compound	space group	method	maximum IR mode intensity [km/mol per formula unit]	total integrated infrared absorption intensity per unit volume [km/mol per Å³]	fraction of the total IR intensity in the strongest line [%]	highest Γ-point phonon frequency without LO–TO splitting [1/cm]
LaTiSbO6	P312	r2SCAN meta-GGA	2519	79.61	26	680